Ge2Te3 (No. 162)
functional: DFT-LDA
enthalpy of formation: -0.03 eV/atom